{"formula": "hexagonal InGaO₃", "case": "neutral In vacancy, 30-atom cell", "xc": "PBE+D3(BJ)", "net spin magnetic moment per cell [μ_B]": 3, "maximum atom-resolved spin moment [μ_B]": 0.344}
{"formula": "Mg2GaAl3O8", "sg": "R-3m", "case": "neutral Ga-on-Mg antisite, 28-atom cell", "xc": "GGA-PBEsol", "remark": "doubtful", "net spin magnetic moment per cell [μ_B]": 0.152, "maximum atom-resolved spin moment [μ_B]": 0.019}
{"formula": "3R-tungsten disulfide", "sg": "R3m", "case": "Cr on the W site, 1 in 16", "xc": "PET-OMat-S+D3(BJ) (machine-learned potential)", "substitution energy [eV]": 0.50}
{"formula": "SrRuO3", "sg": "Cmcm", "case": "neutral Ru vacancy, 30-atom cell", "xc": "DFT-LDA", "average outward displacement of the defect's nearest neighbors [Å]": 0.244, "largest displacement of a host atom [Å]": 0.356}
{"formula": "InAlSb₂(112̄0)", "sg": "R3m", "case": "6.7 Å film", "xc": "DFT-LDA", "VBM depth below vacuum [eV]": 4.97}
{"formula": "BaZnOSe", "sg": "Pm", "xc": "GGA-PBE", "atomic volume [Å^3/atom]": 23.2}
{"formula": "WCu", "sg": "P4/mmm", "xc": "PET-OMAD-S (machine-learned potential)", "atomic volume [Å^3/atom]": 13.6}
{"formula": "t-zirconia(1 0 0)", "case": "14.3 Å film", "xc": "GGA-PBEsol", "γ_surf [J/m²]": 1.23, "measured": "ZrO2 (tetragonal, P42/nmc): mean surface energy 0.9 J/m² (nanostructure, surface enthalpy, nanocrystalline samples, area from XRD crystallite size, oxide melt solution calorimetry)"}